SnZn₂In₃ [P4/mmm, no. 123]; DFT-PBEsol (remark: without LO-TO splitting); highest zone-center phonon frequency 123 cm⁻¹
In₆PAs₅ [P4̄m2, no. 115]; PET-MAD-S 1.6 (machine-learned potential); bulk modulus 57 GPa
Zn₃CdSeTe₃ [Amm2, no. 38]; DFT-r2SCAN; mean electron effective mass 0.12 electron masses
AlCuNiZr [P6̄m2, no. 187]; optB88-vdW; volume 15.1 Å³ per atom
ordered SrS₀.₇₅Se₀.₂₅ [Pm3̄m, no. 221]; GLLB-SC; hole mass (harmonic mean over directions) 0.623 m_e
NaCdTeI [R3m]; PET-OMAD-S (machine-learned potential); volume 31.0 Å³ per atom
MgSnSeO6 [P312]; DFT-PBEsol; static dielectric constant 11.6
ZnBeSi₂As₄ [I4̄2m, no. 121]; DFT-PBEsol; mean electron effective mass 0.16 electron masses
Be₄ZnS₂Se₃ [Imm2, no. 44]; PBE0-1/3; computed smallest direct gap 4.654 eV
PbCuSr₂Te₄ [P2/m, no. 10]; PET-OMat-S (machine-learned potential); formation energy -0.79 eV per atom
Zn₂Ca₃P₄ [C2/m, no. 12]; DFT-r2SCAN (remark: without LO-TO splitting); highest zone-center phonon frequency 425 cm⁻¹
ordered GeSe₀.₇₅S₀.₂₅ [Cm, no. 8]; DFT-PBEsol; formation energy -0.14 eV per atom
SnAgCa₂ [Fm3̄m, no. 225]; DFT-HSE06; density of states within about 0.2 eV of the Fermi level 0.351 states/eV per atom; mean Fermi velocity 6.997 10⁵ m/s
Pd₂LaGeSi [I4mm, no. 107]; DFT-PBEsol; elastic constant C33 189.1 GPa; elastic constant C44 63.96 GPa; Poisson's ratio (Hill average) 0.320; longitudinal speed of sound in a polycrystal 4.870 km/s; transverse speed of sound in a polycrystal 2.507 km/s; elastic Debye temperature 316.8 K
In₂Rh [P4/mmm, no. 123]; WC; computed band gap 0.00 eV
Ca2HgO2Cl2 [C2/m]; r2SCAN-L; mean electron effective mass 0.66 electron masses
Zn₂CdMgO₄ [Pmm2, no. 25]; DFT-PBEsol; lowest optical phonon at the zone centre (negative if imaginary) 71.31 cm⁻¹
Ta4NbBi [Amm2]; DFT-HSE06; formation energy 0.05 eV per atom
ordered GaP₀.₆Sb₀.₄ [R3m, no. 160]; optB88-vdW; volume 24.7 Å³ per atom
Pb5SeTe4 [C2/m], +3% biaxial strain in the (010) plane, other dimensions held; DFT-HSE06; computed smallest direct gap 1.194 eV; energy relative to the unstrained cell 17.75 meV/atom; mean in-plane stress, positive in tension 2.643 GPa
SnSr₂O₂Se₂ [C2/m, no. 12]; DFT-PBEsol; mean electronic relative permittivity 6.056; long-wavelength refractive index (mean over directions) 2.461
SnCdAuCuTe₄ [I4̄, no. 82]; DFT-r2SCAN; lowest optical phonon at the zone centre (negative if imaginary) 25.51 cm⁻¹
ω-Fe [P6/mmm, no. 191]; DFT-HSE06 (remark: without LO-TO splitting); highest zone-center phonon frequency 244 cm⁻¹
Hf₂SrCa₂O₇ [I4/mmm, no. 139]; DFT-PBEsol; lowest optical phonon at the zone centre (negative if imaginary) -117.2 cm⁻¹; mean electronic relative permittivity 4.294; long-wavelength refractive index (mean over directions) 2.072; birefringence (extraordinary less ordinary index) 0.032